Computed values

compound & space group & case & method & remark & result \\
\hline
gas-phase dissociation SiMe3(NEt2) → SiMe3 + NEt2 & - & - & PBE0-D3(BJ)//ωB97X-D3(BJ) & not checked against measurements & bond dissociation energy at 0 K 3.80 eV \\
interstitial C at an asymmetric Σ33 GB in bcc Mo, 33.6° (2̄ 1̄3 5)/(3̄ 3̄ 2) & - & site ranked 2 of 76 from the most stable by a learned potential, 0.72 solute atoms per nm² & PBEsol & not checked against measurements & segregation energy from its most stable site in bulk Mo (negative if bound) -2.10 eV \\
surface reaction SiCl₃(ads) → SiCl₂(ads) + Cl(ads) on ScSi(010) with mixed Sc/Si termination (c < a < b) & - & - & rev-vdW-DF2 & not checked against measurements; the program warned about an electronic state & reaction energy (each species adsorbed separately) -1.28 eV \\
amorphous phase of InGaZnO₄ (270 K/ps quench) & - & O atom (bonded to 2 In, 1 Ga and 1 Zn; to 1 In, 1 Ga and 2 Zn without the defect; 2.00 Å from the defect) at an O vacancy holding one H (charge +1; as H on metal; the missing O was bonded to 1 In and 2 Zn; nearest metals Zn at 1.8 Å, In at 2.2 Å, Zn at 2.3 Å, In at 2.8 Å and Ga at 3.1 Å) & LAK on r²SCAN geometries & such values missed their lab check; a learned potential made the glass; includes a lasting rearrangement of the glass & quadrupole coupling C_Q of ¹⁷O -2.40 MHz \\
H-covered Si(001)-2×1 & - & reaction SnH4(g) + H* → SnH3* + H2(g) (exchange with a surface group; the molecule's Sn atom gives one of its own H atoms to the leaving group, and takes the surface's) at a surface Si atom, 2.36 nm² cell & r²SCAN+rVV10 & - & length of the new Sn-Si bond in the product 2.57 Å; length of the new Sn-H bond in the product 1.71 Å \\
W on Ga's site with added F near the interface of amorphous SiO2 on amorphous InGaZnO4 (model 2) & - & 4.0 Å into the amorphous InGaZnO4 from interface 1 & HSE06 & one site in one model & net spin moment (charge state +2) 0.00 μB \\
AlMe2Cl adsorbed on amorphous Si3N4 with 4.3 F and 4.3 NH per nm² & - & coverage 0.86 per nm², intact & HSE06-D3//r²SCAN+rVV10 & not checked against measurements; one small patch, and a learned potential made the glass; counts from the monomer, though the vapour can be largely dimers; the surface is metastable, as it has a lower form & adsorption energy (negative if bound) -1.43 eV \\
a free-standing (10-10) film of 6 cation layers cut from wurtzite (P63mc) ZnO & - & 2×1 cell, with 5 H2O taken up on each face per 34 Å² cell & r²SCAN+rVV10 & not checked against measurements & energy relative to the bulk wurtzite (P63mc) phase and free H2O at 0 K -206.1 meV per cation \\
O3 adsorbed on 4H-SiC(0001), with one H on each top Si atom & - & coverage 1.02 per nm², reacted: split into OH (with H from the surface, on Si) and O2H (with H from the surface, on Si), 1 O-O bond opened & HSE06-D3//r²SCAN+rVV10 & not checked against measurements; other products may be lower & reactive adsorption energy from the gas (negative if exothermic) -7.74 eV \\
gas-phase dissociation TiH(NHMe)3 → TiH(NHMe)2 + NHMe & - & - & PBE0-D3(BJ)//ωB97X-D3(BJ) & not checked against measurements & bond dissociation energy at 0 K 3.50 eV \\
Cu-site Sn in amorphous Cu₅₀Ta₅₀ & - & mean over sites & r²SCAN & not checked against measurements; a learned potential made the glass; only 1 site gave a value; sites were chosen for an easy hop of the host's atom & binding energy to a neighbouring Cu vacancy (positive if they attract) 0.07 eV; barrier to hop into a neighbouring Cu vacancy 1.05 eV \\
amorphous-phase Ga₂O₃ & - & O atom (neighbours Ga at 1.92 Å (which has 5 O), Ga at 1.94 Å (6 O), Ga at 1.96 Å (5 O); 3.09 Å from the defect) at an O vacancy holding one H (charge +1; as H on metal; the missing O was bonded to 3 Ga; nearest metals Ga at 1.7 Å, Ga at 1.8 Å, Ga at 2.4 Å, Ga at 3.0 Å and Ga at 3.1 Å) & r²SCAN ΔSCF & not checked against measurements; a learned potential made the glass; includes a lasting rearrangement of the glass; without the cell's charged background, about 0.2 eV higher per unit of positive charge & core-level O 1s binding-energy shift (relative to its element's mean in the defect-free film) -1.04 eV \\
surface reaction AlH₂I_ads → AlH₂_ads + I_ads on IrAl(110), Al/Ir termination & - & - & rev-vdW-DF2 & this method puts whole depositions too far uphill; a bond is so stretched that an adsorbate may be little more than its pieces & reaction energy (each species adsorbed separately) 0.00 eV \\
D022 niobium trialuminide & #139 & r2SCAN structure & PBEsol + Boltzmann transport with a constant mean free path & the same calculation in r2SCAN missed its lab check; the mean Hall coefficient's sign depends on the scattering that is assumed & ordinary weak-field Hall coefficient at 295 K (negative if electron-like) (field along a) -7.06 ×10⁻¹⁰ m³/C; ordinary weak-field Hall coefficient at 295 K (negative if electron-like) (field along c) 70.2 ×10⁻¹⁰ m³/C; ordinary weak-field Hall coefficient at 295 K (negative if electron-like) (averaged over directions) 18.7 ×10⁻¹⁰ m³/C \\
bond scission in a free W(CO)(N₂) molecule to form W(N₂) and CO & - & - & PBE0-D3(BJ)//ωB97X-D3(BJ) & not checked against measurements; includes a large, rough spin-orbit shift; a ground state's spin is unsure & bond dissociation energy at 0 K 1.82 eV \\
surface reaction CH₃NHCH_ads → CH₃NHC_ads + H_ads on CoAl(110), Al/Co termination & - & - & harmonic transition-state theory on optB88-vdW//rev-vdW-DF2 & the same calculation in rev-vdW-DF2 missed its lab check on barriers; the saddle is mainly another motion than the bond's breaking & log10 of the forward rate constant in s⁻¹ (200 °C) 10.7; log10 of the forward rate constant in s⁻¹ (300 °C) 11.2; log10 of the forward rate constant in s⁻¹ (400 °C) 11.6; log10 of the backward rate constant in s⁻¹ (300 °C, per site at unit coverages) 0.3 \\
CoSi & P213 & Mo on Co's site & r²SCAN & not checked against measurements & formation energy relative to that of Mo's most stable site (extreme Co-rich limit, where a native defect costs no energy) 1.42 eV; formation energy relative to that of Mo's most stable site (extreme Si-rich limit, where a native defect costs no energy) 0.00 eV; formation energy relative to that of Mo's most stable site (chemical potentials midway between their two extremes) 0.00 eV \\
adsorbate-free Rh(111) & - & C atom (in CH3; bonded to 3 H, and to 3 Rh of the surface) of reacted GaMe3 (split into CH3Ga (on Rh) and 2 × CH3 (on Rh)), coverage 1.01 per nm² & r²SCAN ΔSCF on r²SCAN+rVV10 geometries & not checked against measurements; other products may be lower & core-level C 1s binding-energy shift (relative to C bonded to 3 H and Ga in gaseous GaMe3, after adding the adsorbate-free surface's work function) -0.38 eV; initial-state part of the C 1s shift (relative to C bonded to 3 H and Ga in gaseous GaMe3, after adding the adsorbate-free surface's work function) 2.83 eV; final-state (screening) part of the C 1s shift (relative to C bonded to 3 H and Ga in gaseous GaMe3, after adding the adsorbate-free surface's work function) -3.21 eV \\
the gas-phase reaction Cu(OEt) → CuH + MeCHO & - & - & PBE0-D3(BJ) & - & magnitude of the transition state's imaginary frequency 844 cm-1; C-H distance in the transition state (breaking bond) 1.530 Å; Cu-O distance in the transition state (breaking bond) 1.951 Å; Cu-H distance in the transition state (forming bond) 1.594 Å \\
CH₃C(CH₂)OH on Ir(211) & - & - & r²SCAN+rVV10//rev-vdW-DF2 & the same calculation in rev-vdW-DF2 missed its lab check on binding energies & harmonic free energy of adsorption at 10 Pa (200 °C) -1.10 eV; harmonic free energy of adsorption at 10 Pa (300 °C) -0.83 eV; harmonic free energy of adsorption at 10 Pa (400 °C) -0.55 eV \\
BO adsorbed on Ni/Si-terminated NiSi(111) & - & - & optB88-vdW//rev-vdW-DF2 & the same calculation in rev-vdW-DF2 missed its lab check & formation energy (against BH3(g), H2O(g) and H2(g)) -2.15 eV \\
clean cobalt (0001) surface & - & tetrakis(dimethylamido)hafnium adsorbed on a full inhibitor layer of ethanol (bound by EtOH → C2H5O* + ½ H2; 5.4 per nm²), less one molecule per cell,, 1.47 nm² cell, gas at 10 Pa & transition-state theory on r²SCAN+rVV10 & not checked against measurements; the reference layer relaxed to a lower form; with estimated vibrations & log10 of the equilibrium fractional coverage by the intact molecule, ignoring reactions (250 °C) -9.8 \\
reactant complex of the gas-phase oxidative addition MoCp(CO)(NO) + NH3 → MoH(NH2)Cp(CO)(NO) & - & singlet & PW6B95-D3(BJ)//ωB97X-D3(BJ) (ωB97X-V for some structures) & not checked against measurements & enthalpy at 298 K relative to the separated reactants -133.8 kJ/mol \\
a Si dangling bond (backed by three C) with Sb in place of the Si near the interface of SiO2 on the polar faces of 4H-SiC & - & 0.8 Å into the 4H-SiC from interface 1, the Si face, (0001), of 4H-SiC against SiO2 & HISS & one site in one model; the same calculation in HSE06 missed its lab check & transition level above valence band of 4H-SiC (+1/0) 0.65 eV \\
Pd₃In & #221 & - & r²SCAN & not checked against measurements & squared Drude plasma energy 29.5 eV² \\
clean copper (111) surface & - & reaction RuO4 → RuO3* + O* at a full inhibitor layer of CF3COOH (bound by CF3COOH → C2O2F3* + ½ H2; 6.1 per nm²), less one molecule per cell,, 1.48 nm² cell, gas at 10 Pa & transition-state theory on optB88-vdW//r²SCAN+rVV10 & not checked against measurements; the inhibitors move aside, over an unknown barrier; with estimated vibrations & Arrhenius activation energy of the reaction from the adsorbed state (250 °C) 1.05 eV; log10 of the rate constant of the reaction from the adsorbed state in s⁻¹ (250 °C) 3.1; log10 of the reverse rate constant in s⁻¹ (250 °C) 9.0; log10 of the forward rate per site in s⁻¹, ignoring the reverse reaction (250 °C) 3.0 \\
Nb adatom on porous free-standing graphene lacking one six-atom ring, the 6 dangling-bond edge atoms each capped by one H & - & - & r²SCAN+rVV10 & this method missed its lab check; a lower state that displaces an atom of the sheet isn't counted & binding energy (at its deepest site, against the free atom, positive if bound) 2.02 eV; energy relative to bulk Nb (at its deepest site) 4.75 eV; energy relative to an adatom on the pristine sheet (at its deepest site) -0.77 eV \\
a 3-atom Ir cluster on monolayer MoS2 & - & lowest form found, unreacted with the surface & rev-vdW-DF2 & the same calculation in r2SCAN+rVV10 missed its lab check; rests on an intact structure that is metastable against reacting with the surface & binding energy per atom against isolated adatoms (positive if bound) 0.99 eV; energy to detach one atom as an isolated adatom 1.70 eV; energy per atom relative to the bulk metal 3.27 eV; binding energy per atom against free atoms (positive if bound) 4.44 eV \\
amorphous HfO₂ surface at a coverage of 6.7 OH per nm² & - & Mo atom (bonded to O and 4 Cl, and to O of the surface) of intact adsorbed MoOCl4, coverage 0.84 per nm² & r²SCAN on r²SCAN+rVV10 geometries & one small patch, and a learned potential made the glass; at best metastable, as a reacted form is lower; a bond of the surface opens; less sure, as electrons probably drifted into a level that the hole pulls down & Bader charge of Mo (with the core hole, counting its charge) 2.10 e; adsorbate's gain of Bader electrons with the core hole (which overstates the charge transfer) 0.55 \\
OH-terminated α-cristobalite SiO₂(101) bearing 4.9 single Si–OH groups per square nanometer & - & N atom (in H3N2Ru; bonded to 2 H, N and Ru) of the adsorbed product of the step O-Ru(C5H5)* + N2H4 → O-Ru(NHNH2)* + CpH (earlier: RuCp2 binds at O-H and loses Cp as CpH), coverage 0.61 per nm² & PBEsol ΔSCF on r²SCAN+rVV10 geometries & not checked against measurements; the product may have lower forms & core-level N 1s binding-energy shift (relative to N bonded to 2 H and N in gaseous N2H4) 1.41 eV \\
clean C54-TiSi₂(001) surface & - & reaction HfCl4 → HfCl3* + Cl* at a full inhibitor layer of bis(dimethylamino)dimethylsilane (bound by SiMe2(NMe2)2 → SiC4H12N* + C2H6N*; 1.3 per nm²), 1.57 nm² cell, gas at 10 Pa & transition-state theory on r²SCAN+rVV10 & not checked against measurements; from a constrained structure, not a true saddle; other bonds change too; the rate leaves out the wait in a deeper state, so may be far too fast; the slab has a lower form; the top may be a constrained point on the way into the layer; with estimated vibrations & Arrhenius activation energy of the reaction from the adsorbed state (250 °C) 0.12 eV; log10 of the prefactor of the reaction from the adsorbed state in s⁻¹ (250 °C) 13.5; log10 of the rate constant of the reaction from the adsorbed state in s⁻¹ (250 °C) 12.4; log10 of the reverse rate constant in s⁻¹ (250 °C) -13.1; log10 of the reaction probability per collision (250 °C) -1.9 \\
isolated titanium adatom on Ru(0001) at full hydrogen coverage of the fcc hollows & - & - & rev-vdW-DF2 & the same calculation in r2SCAN+rVV10 missed its lab check on metal adatoms & adsorption energy from the free atom (negative if bound) -5.385 eV \\